Computed values

compound, space group, functional, 3d orbital population per Zn atom (occupied states), E_F-referenced center of mass of the occupied Zn 3d partial DOS [eV], 4s orbital population per Ga atom (occupied states), E_F-referenced center of mass of the occupied Ga 4s partial DOS [eV], 4p orbital population per Ga atom (occupied states), E_F-referenced center of mass of the occupied Ga 4p partial DOS [eV]
Sr2Zn2Ga3, C2/m, r²SCAN, 10, -7.56, 1.4, -6.40, 2.9, -2.65